| Compound | System | Method | Remark | Shortest bond length Si-Cl [Å] | Longest bond length Si-Cl [Å] | Bond length Si-F (to the surface) [Å] | Height above the adsorbate-free surface's top heavy atom [Å] |
|---|---|---|---|---|---|---|---|
| AlN(0001) with 0.75 F per top-layer Al atom | Si atom (bonded to 4 Cl, and to F of the surface) of intact adsorbed SiCl4, 1.00 nm⁻² coverage | r2SCAN+rVV10 | the slab has an unscreened polarization field; at best metastable, as a reacted form is lower; a bond of the surface opens | 1.98 | 2.34 | 1.67 | 0.9 |